Computed values

Ta2O5 glass, reaction Ta-O + HCl → Ta-Cl + H-O of one molecule with one Ta-O bond, one typical site, d(Ta–O) = 1.9 Å, ∠Ta–O–Ta = 141°, attacked Ta coordination 6 O, leaving O coordination 2 Ta, molecule not yet present
functional: r²SCAN+rVV10
remark: a learned potential made the glass
Bader charge of the attacked Ta: 2.90 e
Bader charge of the leaving O: -1.15 e